Computed values

- BaAl2HfO6 (space group I-42m): optB86b-vdW direction-averaged hole mass mh (harmonic mean) 0.992 m_0
- AgKBr2 (space group P4/mmm): PET-MAD-S 1.6 (machine-learned potential) lowest ω_opt(Γ) (< 0 if imaginary) -76.18 cm-1
- CaPbZrTiO6 (space group Pm), +1% biaxial strain in the (010) plane: PBEsol average volume per atom 13.5 Å^3/atom
- ordered PtGe0.5Si0.5 (space group Pmc21): LDA longest Si bond length in the first coordination shell 2.940 Å